[r²SCAN+U] VClF2 in C2/c, No. 15: E_form = -2.55 eV per atom
[DFT-PBE] Ba4AuPbBi in I212121: E_form = -0.71 eV per atom
[DFT (r2SCAN)] sodium molybdenum oxide Na4MoO5 in F-43m, No. 216: E_form = -1.88 eV per atom
[r²SCAN+U+rVV10] lithium cobalt iodide Li2CoI4 in I-42m, No. 121: E_form = -0.89 eV per atom